Simulation summary

Task: estimate the MACE-MPA-0+D3(BJ) (machine-learned potential) result for Hg6ZnS2Se5 (R3m).
Answer: volume 27.6 Å³ per atom